First-principles data

Q: What does r2SCAN+rVV10 give for an unsupported (100) nanosheet comprising 6 cationic layers of m-Hf0.5Zr0.5O2 (P21/c) (Hf and Zr alternating plane by plane, 1 surface O swapped for 2 F apiece on each side of a cell of area 27 Å²) (remark: not checked against measurements; the k-mesh can miss a band edge)?
A: The bulk-referenced electron affinity (average of the two surfaces) is 4.77 eV.